Computed values

W5Mo2 in I4/mmm, No. 139, substitutional Nb on the Mo site (NbMo), doped with 25% niobium by PBE => a 3.185 Å, c lattice constant 22.29 Å, average distance from the dopant site to its 8 nearest neighbors 2.768 Å, relative change in volume per atom 0.906 %
TiSnSe4 in P-3m1, No. 164 by PBE+D3(BJ) => a 3.683 Å, c lattice constant 11.85 Å
Y2Sc3N5 in Immm, C substituting for N (next to 4 Sc and 2 Y), 10% C by r2SCAN => a 3.302 Å, b-axis length 4.719 Å, c lattice constant 16.58 Å, average distance from the dopant site to its 6 nearest neighbors 2.357 Å, relative change in volume per atom 1.178 %
TiSi3O8 in P2/m, No. 10, substitutional Er on the Ti site (ErTi), 1/4 substitution by PBEsol => a 4.309 Å, b-axis length 2.757 Å, c lattice constant 8.737 Å, average distance from the dopant site to its 6 nearest neighbors 2.091 Å, relative change in volume per atom 2.239 %